Simulation summary

the gas-phase dissociation SO2Cl2 → SO2Cl + Cl; PBE0-D3(BJ)//ωB97X-D3(BJ) (remark: not checked against measurements); bond dissociation energy (BDE) at 0 K: 2.55 eV
reaction AlH(SiH3)(g) → AlH(g) + SiH3(g); CCSD(T)//ωB97X-D3(BJ) (remark: not checked against measurements); bond dissociation energy (BDE) at 0 K: 1.50 eV
cleavage of the Se(SiH3)–Cl bond in gas-phase Se(SiH3)Cl; ωB97M-V//ωB97X-D3(BJ) (remark: not checked against measurements); bond dissociation energy (BDE) at 0 K: 2.53 eV
cleavage of the GaCl(AsH3)–Cl bond in gas-phase GaCl2(AsH3); PBE0-D3(BJ)//ωB97X-D3(BJ) (remark: not checked against measurements); bond dissociation energy (BDE) at 0 K: 2.36 eV
cleavage of the Mo(CO)3–H bond in gas-phase MoH(CO)3; ωB97M-V//ωB97X-D3(BJ) (remark: not checked against measurements); bond dissociation energy (BDE) at 0 K: 1.86 eV
the gas-phase dissociation RhCl2(OH) → RhCl(OH) + Cl; r2SCAN-D4//ωB97X-D3(BJ) (remark: not checked against measurements; a ground state's spin is unsure); bond dissociation energy (BDE) at 0 K: 2.71 eV
gas-phase dissociation Mo(dmae) → Mo + dmae, dmae: 2-dimethylaminoethoxo; ωB97M-V//ωB97X-D3(BJ) (remark: not checked against measurements); bond dissociation energy (BDE) at 0 K: 3.29 eV
cleavage of the (CH3)2CHNC(CH3)2–H bond in gas-phase NiPr2, parent molecule: diisopropylaminyl radical; B2GP-PLYP-D3(BJ)//ωB97X-D3(BJ) (remark: not checked against measurements); bond dissociation energy (BDE) at 0 K: 1.13 eV
gas-phase dissociation SiMe2Br → SiMe2 + Br; PBE0-D3(BJ)//ωB97X-D3(BJ) (remark: not checked against measurements); bond dissociation energy (BDE) at 0 K: 3.31 eV
reaction InF(NH2)(g) → InF(g) + NH2(g); ωB97M-V//ωB97X-D3(BJ) (remark: not checked against measurements); bond dissociation energy (BDE) at 0 K: 0.82 eV
cleavage of the ZrCl–F bond in gas-phase ZrFCl; CCSD(T)//ωB97X-D3(BJ) (remark: not checked against measurements; a ground state's spin is unsure); bond dissociation energy (BDE) at 0 K: 6.95 eV
gas-phase dissociation CF3C≡CF → C3F3 + F, parent molecule: tetrafluoropropyne; ωB97M-V//ωB97X-D3(BJ) (remark: not checked against measurements); bond dissociation energy (BDE) at 0 K: 4.98 eV
cleavage of the C2H4–F bond in gas-phase CH2FCH2, parent molecule: 2-fluoroethyl radical; ωB97M-V//ωB97X-D3(BJ) (remark: not checked against measurements); bond dissociation energy (BDE) at 0 K: 2.02 eV
gas-phase dissociation Se(vinyl)Cl → Se(vinyl) + Cl; CCSD(T)//ωB97X-D3(BJ) (remark: not checked against measurements); bond dissociation energy (BDE) at 0 K: 2.51 eV
the gas-phase dissociation ZrF(NH2) → ZrF + NH2; r2SCAN-D4//ωB97X-D3(BJ) (remark: not checked against measurements; a ground state's spin is unsure); bond dissociation energy (BDE) at 0 K: 4.32 eV
gas-phase dissociation MoEtCl3 → MoEtCl2 + Cl; r2SCAN-D4//ωB97X-D3(BJ) (remark: not checked against measurements); bond dissociation energy (BDE) at 0 K: 3.96 eV
the gas-phase dissociation SnF4(CO) → SnF4 + CO; ωB97M-V//ωB97X-D3(BJ) (remark: not checked against measurements); bond dissociation energy (BDE) at 0 K: 0.25 eV
the gas-phase dissociation SnH2(NMe2) → SnH2 + NMe2; PBE0-D3(BJ)//ωB97X-D3(BJ) (remark: not checked against measurements); bond dissociation energy (BDE) at 0 K: 1.59 eV
gas-phase dissociation SiCl2(NHMe2) → SiCl(NHMe2) + Cl; PBE0-D3(BJ)//ωB97X-D3(BJ) (remark: not checked against measurements); bond dissociation energy (BDE) at 0 K: 4.39 eV
reaction V(SiH3)Cl3(g) → VCl3(g) + SiH3(g); ωB97M-V//ωB97X-D3(BJ) (remark: not checked against measurements); bond dissociation energy (BDE) at 0 K: 1.36 eV
gas-phase dissociation Ru(allyl)2 → Ru(allyl) + allyl; CCSD(T)//ωB97X-D3(BJ) (remark: not checked against measurements; a ground state's spin is unsure); bond dissociation energy (BDE) at 0 K: 3.38 eV
cleavage of the CFICF–F bond in gas-phase C2F3I, parent molecule: trifluoroiodoethylene; B2GP-PLYP-D3(BJ)//ωB97X-D3(BJ) (remark: not checked against measurements); bond dissociation energy (BDE) at 0 K: 5.32 eV
the gas-phase dissociation SiMe(OEt) → SiMe + OEt; PBE0-D3(BJ)//ωB97X-D3(BJ) (remark: not checked against measurements; a structure keeps a stray imaginary mode); bond dissociation energy (BDE) at 0 K: 4.45 eV
the gas-phase dissociation MeCHO → CH3CO + H, parent molecule: acetaldehyde; ωB97M-V//ωB97X-D3(BJ) (remark: not checked against measurements); bond dissociation energy (BDE) at 0 K: 3.76 eV
gas-phase dissociation Al(nBu)Cl2 → Al(nBu)Cl + Cl; PBE0-D3(BJ)//ωB97X-D3(BJ) (remark: not checked against measurements); bond dissociation energy (BDE) at 0 K: 5.00 eV
gas-phase dissociation TaF4(NHtBu) → TaF4 + NHtBu; PBE0-D3(BJ)//ωB97X-D3(BJ) (remark: not checked against measurements); bond dissociation energy (BDE) at 0 K: 3.94 eV
the gas-phase dissociation SiMe3(dmae) → SiMe2(dmae) + CH3, dmae: 2-dimethylaminoethoxo; B2GP-PLYP-D3(BJ)//ωB97X-D3(BJ) (remark: not checked against measurements); bond dissociation energy (BDE) at 0 K: 3.84 eV
gas-phase dissociation SiCpH3 → SiH3 + Cp; ωB97M-V//ωB97X-D3(BJ) (remark: not checked against measurements); bond dissociation energy (BDE) at 0 K: 3.00 eV
the gas-phase dissociation Au(N2) → Au + N2; r2SCAN-D4//ωB97X-D3(BJ) (remark: not checked against measurements); bond dissociation energy (BDE) at 0 K: 0.04 eV
gas-phase dissociation PCl2(NHMe) → PCl2 + NHMe; B2GP-PLYP-D3(BJ)//ωB97X-D3(BJ) (remark: not checked against measurements); bond dissociation energy (BDE) at 0 K: 3.28 eV
the gas-phase dissociation Pb(OH)3 → Pb(OH)2 + OH; B2GP-PLYP-D3(BJ)//ωB97X-D3(BJ) (remark: not checked against measurements); bond dissociation energy (BDE) at 0 K: 0.80 eV
cleavage of the TeF3–O bond in gas-phase TeOF3; ωB97M-V//ωB97X-D3(BJ) (remark: not checked against measurements); bond dissociation energy (BDE) at 0 K: 2.92 eV